Computed values

crystal	symmetry	theory	calculated band gap Eg [eV]
YCo	P6₃/mmc, No. 194	r²SCAN	0.00